First-principles data

rhombohedral CdCl2(0001) grown on hexagonal InGaO3(0001) by r2SCAN+rVV10 => work of separation 0.199 J/m², shortest distance across 3.17 Å, interface dipole -0.139 eV
P4/mmm MnPt(110) on F-43m GaAs(110), fit 2 by r2SCAN+rVV10 (remark: this method failed a lab check: work of separation) => work of separation 1.90 J/m²